## monoclinic Co₂Hf₃Si₄ (C2/m), neutral Co on the Si site (CoSi) (3-fold site), 27-atom cell
HSEsol results
density of states N(E) averaged over approximately EF ± 0.4 eV: 0.371 states/eV per atom